DFT results

1. hydroxylated α-cristobalite SiO2(101) (4.9 OH/nm², single silanols), etch step (*O)3TiF + HF(g) + H2O(g) → (*O)2TiF2···*OH + H2O(g) (HF adding across the Ti-O back bond, with H2O as the proton's relay; Ti in place of the reacting Si atom), cell area 1.63 nm²: HSE06-D3(BJ)//r2SCAN+rVV10 calculated band gap of the thin slab before the reaction step, including surface states 6.39 eV, E_HOMO (slab, before reaction, vs. vacuum) -9.16 eV, lowest unoccupied orbital energy of the initial slab on the absolute vacuum scale -2.77 eV, calculated band gap of the thin slab at the transition state, including surface states 5.99 eV, calculated HOMO–LUMO gap of the thin slab after the step (including surface states, any gaseous product removed) 5.82 eV, slab HOMO energy vs. vacuum after reaction, with any gas-phase product removed -9.28 eV
2. B4 ZnO, N interstitial defect, total magnetic moment 2 μB for q = +1 and 1 μB for q = 0: hybrid DFT (HSE06) total mass-weighted distortion ΔQ (+1/0) 2.59 amu^½ Å, largest atom displacement on changing charge state, +1/0 0.15 angstrom
3. gas-phase dissociative ionization e⁻ + ZnH(OtBu) → ZnH⁺ + OtBu + 2 e⁻: ωB97M-V//ωB97X-D3(BJ) (remark: not checked against measurements) Eth (thermochemical, 0 K) 11.62 eV
4. SiBrI2 on Si-terminated NbSi2(10-12): RPBE//rev-vdW-DF2 (remark: the same calculation in rev-vdW-DF2 missed its lab check) formation energy relative to HBr(g), SiH4(g), HI(g) and H2(g) -2.22 eV
5. Zn at the Σ11 (113)[1-10] symmetric tilt grain boundary in fcc Cu, one solute atom per 0.85 nm²: DFT (PBEsol) (remark: only its sign in r2SCAN was checked against measurements) Rice-Wang change in work of separation per solute atom, solute at its most stable site on either fracture surface (negative if embrittling) -0.25 eV
6. cubic YAuPb (F-43m): r2SCAN + Boltzmann transport with electron-phonon scattering (remark: this method missed its lab check on Hall coefficients for a constant mean free path; it has a gap, or nearly one, in some functional, so may be no metal; may not be converged; the functionals disagree on the Hall coefficient's sign) ordinary Hall coefficient R0 in the weak-field limit at 295 K (negative for electron-like carriers) -547000 ×10⁻¹⁰ m³/C, lattice-scattering-limited Hall mobility at 295 K 320000 cm2/V·s
7. amorphous indium gallium zinc oxide with an atomic ratio of In:Ga:Zn = 2:1:2, O atom (bonded to 1 Ga and 3 Zn; 3.11 Å from the defect) at interstitial H (charge +1; as a hydroxyl; nearest metals Ga at 2.4 Å, In at 2.4 Å, In at 2.7 Å, Zn at 2.8 Å and Zn at 3.0 Å): LAK on r2SCAN geometries (remark: such values missed their lab check; a learned potential made the glass) ¹⁷O quadrupolar coupling constant C_Q 1.55 MHz
8. V_N defect in the interface region of Si3N4 on Si(001), 2.3 Å into a-Si3N4 from interface 2, 3 Si neighbors (EF = E_VBM of Si, μ set by N2 molecules): DFT (r2SCAN) (remark: one site in one model; includes a wider rearrangement of the stack; probably a metastable form; not checked against measurements) formation energy (q = -1) 4.23 eV
9. the gas-phase dissociative electron attachment e⁻ + InH2(OiPr) → InH2⁻ + OiPr: CCSD(T)//ωB97X-D3(BJ) (remark: not checked against measurements) Eth (thermochemical, 0 K) 2.12 eV
10. amorphous HfO2 surface with OH at an areal density of 6.7 nm⁻², Mg atom (bonded to 6 C, and to 2 O of the surface) of intact adsorbed MgCp2, areal coverage of 0.84 per square nanometer: r2SCAN ΔSCF on r2SCAN+rVV10 geometries (remark: its lab check passed, but had no case like this; one small patch, and a learned potential made the glass; partly dissociated, with a bond stretched by over 18%; its calibration, in a metal, may not carry over) Mg 2p3/2 binding energy (referenced to the vacuum level of the adsorbate-free surface, calibrated to one measured line) 54.64 eV
11. beta-Si3N4, Ge incorporated on the N sublattice, charge -2, spin 1/2, on the N site with 3 Si at a mean 1.74 Å, about Cs symmetry, nucleus: N with 3 Si at 1.67 to 1.83 Å, 1.83 Å from the atom with the most spin, mean of 2 alike: PBEsol on HSE06 geometries (remark: this charge is never the stable one) ¹⁴N isotropic hyperfine coupling constant 60.6 MHz, ¹⁴N anisotropic hyperfine constant b (A∥ = a + 2b) 3.51 MHz, ¹⁴N NQCC -1.67 MHz, atomic spin population (Voronoi partitioning) 0.096 electrons
12. gas-phase oxidative addition of NH3 to RhH(CO)3 to form RhH2(NH2)(CO)3: ωB97M-V//ωB97X-D3(BJ) (remark: this method missed its lab check on transition metals' reaction enthalpies) reaction enthalpy ΔHr (298 K) 89.0 kJ/mol, ΔG_rxn (100 °C, 1 bar) 140.6 kJ/mol, ΔG_rxn (200 °C, 1 bar) 154.8 kJ/mol, ΔG_rxn (300 °C, 1 bar) 168.8 kJ/mol, ΔG_rxn (400 °C, 1 bar) 182.7 kJ/mol
13. clean Mo(110), tricarbonyl(2,3-dimethylbutadiene)ruthenium adsorbed, surface cell area 1.12 nm²: transition-state theory on optB88-vdW//r2SCAN+rVV10 (remark: not checked against measurements) Arrhenius activation energy of molecular desorption at 250 °C 4.86 eV, log10 of the rate constant for non-dissociative desorption in s⁻¹ at 150 °C -36.4, log10 of the rate constant for non-dissociative desorption in s⁻¹ at 250 °C -25.3, log10 of the rate constant for non-dissociative desorption in s⁻¹ at 350 °C -17.8, log10 of the rate constant for non-dissociative desorption in s⁻¹ at 450 °C -12.4
14. interstitial hydrogen within the layer of free-standing single-layer 2H-MoSe2: r2SCAN+rVV10 (remark: not checked against measurements) binding energy of the free neutral atom to the sheet (positive if bound) 1.07 eV
15. gaseous VOCl2⁻, triplet, anion of: dichlorooxovanadium: ωB97X-D3(BJ) harmonic vibrational frequency of mode 1 of 6 (ascending order) 100 cm-1, harmonic vibrational frequency of mode 2 of 6 (ascending order) 152 cm-1, harmonic vibrational frequency of mode 3 of 6 (ascending order) 182 cm-1, harmonic vibrational frequency of mode 4 of 6 (ascending order) 314 cm-1, harmonic vibrational frequency of mode 5 of 6 (ascending order) 394 cm-1, harmonic vibrational frequency of mode 6 of 6 (ascending order) 1050 cm-1
16. amorphous indium gallium zinc oxide with an atomic ratio of In:Ga:Zn = 2:2:1, O atom (neighbours Ga at 1.87 Å (which has 4 O), Ga at 1.88 Å (4 O), Zn at 2.10 Å (5 O)), quenched sample no. 2, free of defects, convolved with a 1 eV broadening function, energies calibrated on the observed peak of ZnO: r2SCAN with a full core hole (remark: such values missed their lab check; a learned potential made the glass) X-ray absorption onset E_onset at the O K edge (0.25 Mb criterion) 532.26 eV, centroid energy of the O K-edge absorption spectrum between 528 and 548 eV 538.57 eV, O K-edge XAS peak position (1st of 2 peaks) 534.5 eV, O K-edge NEXAFS peak energy (2nd peak out of 2) 538.4 eV